First-principles data

DSH gives CdAl2O4 (Imma) (+4.5% biaxial strain in the (001) plane) a computed direct gap Eg,dir of 4.855 eV.

GW (G₀W₀@PBEsol) gives CaTeO3 (P21/c) a computed direct gap Eg,dir of 5.096 eV.

rVV10 predicts that C3H20Cl2N2O5Pt (P-1, no. 2) (at 0.5 GPa) has a computed direct gap Eg,dir of 1.807 eV.

DFT (r2SCAN) predicts that an isolated sheet of ordered HfSe0.75Te1.25 has a computed direct gap Eg,dir of 0.222 eV.

DFT (LDA) gives C8H14O4 (P1, no. 1) (+1% biaxial strain in the (010) plane) a computed direct gap Eg,dir of 5.019 eV.

hybrid DFT (HSE06) predicts that Cs4Ca4AsPSb2 (Aem2, no. 39) (at 1.5 GPa) has a computed direct gap Eg,dir of 2.492 eV.

SOGGA gives PbHg2BeTe4 (R3m, no. 160) (remark: doubtful: the gap is so narrow that the bands may be crossed or inverted) a computed direct gap Eg,dir of 0.352 eV.

r2SCAN+D3(BJ) gives ordered AlSb0.875As0.125 (Fmm2, no. 42) a computed direct gap Eg,dir of 1.459 eV.

r2SCAN+D3(BJ) predicts that C6F15P (R-3) has a computed direct gap Eg,dir of 5.292 eV.

TASK gives vacancy-ordered double perovskite Cs2HfBr6 (Fm-3m) a computed direct gap Eg,dir of 4.505 eV.

WC predicts that MgPb2Zn3Te6 (P3m1, no. 156) has a computed direct gap Eg,dir of 1.151 eV.

GW (G₀W₀@PBE) predicts that InAlPAs (Pmm2, no. 25) has a computed direct gap Eg,dir of 1.784 eV.

evGW0@r2SCAN gives Ga5AlP4Sb2 (Pmm2, no. 25) a computed direct gap Eg,dir of 1.158 eV.

PBE0 gives As2S3 (P-1, no. 2) a computed direct gap Eg,dir of 3.789 eV. Experimentally, As2S3 (phase not stated) has a smallest direct gap of 2.9 eV (single crystal, optical absorption and reflectivity).

RS-DDH predicts that Ti4Co3IrSb4 (P-43m, no. 215) has a computed direct gap Eg,dir of 0.984 eV and a median photon energy hν for optical transitions of 3.205 eV.

B1WC predicts that HgCdSe2 (P3m1) has a computed direct gap Eg,dir of 0.444 eV.

TPSSh gives Ag2GeS2Te (Cmc2_1, no. 36) (on the lattice of Ag2SnS2Te) a computed direct gap Eg,dir of 1.157 eV.

HSE12s predicts that Al5GaP5As (Pmm2, no. 25) (+4.5% shear strain between [001] and [010]) has a computed direct gap Eg,dir of 1.986 eV and a hole conductivity effective mass (directional harmonic mean) of 0.330 m0.

TPSSh predicts that C10H6Se2 (P-1, no. 2) has a computed direct gap Eg,dir of 3.124 eV.

LAK gives PbSiP2 (P3m1, no. 156) (-3% biaxial strain in the (0001) plane) a computed direct gap Eg,dir of 1.341 eV.

hybrid DFT (HSE06) gives Zn3Ga2Se6 (R3, no. 146) (+1% biaxial strain in the (10-10) plane) a computed direct gap Eg,dir of 2.210 eV.

DFT-PBEsol predicts that Cd2Mg4S3Se3 (P3m1) has a computed direct gap Eg,dir of 1.457 eV.

DFT-PBEsol gives SnSi2O6 (C222) (at 5 GPa) a computed direct gap Eg,dir of 3.378 eV.

rMS-RPBEl predicts that Ba3Sr2PbO6 (C2) has a computed direct gap Eg,dir of 2.965 eV.

DFT-PBEsol gives ordered Sc0.75In0.25N (Pm-3m, no. 221) (+2% biaxial strain in the (001) plane) a computed direct gap Eg,dir of 0.563 eV.

hybrid DFT (HSE06) predicts that Fr4NaAg3S4 (C2/m, no. 12) has a computed direct gap Eg,dir of 2.818 eV.

DD-RSH-CAM predicts that Ag3SO4F (P-43m) (-3.6% biaxial strain in the (001) plane) has a computed direct gap Eg,dir of 5.660 eV.

LAK gives Li2O (Pnma, no. 62) a computed direct gap Eg,dir of 6.774 eV.

CAM-B3LYP predicts that W3S2Se2Te2 (P3m1, no. 156) (at 1.5 GPa) (remark: doubtful: the step to a band edge, which was taken from another method's bands, may not hold here) has a computed direct gap Eg,dir of 4.599 eV.

M05-2X predicts that GaBAs2 (P-4m2, no. 115) has a computed direct gap Eg,dir of 3.512 eV.

hybrid DFT (HSE06) predicts that Cd5Zn2Se3Te4 (R3m, no. 160) has a computed direct gap Eg,dir of 1.048 eV.

TASK gives Mg6Te5Se (C2/m, no. 12) (-3.6% uniaxial strain along [010]) a computed direct gap Eg,dir of 2.600 eV.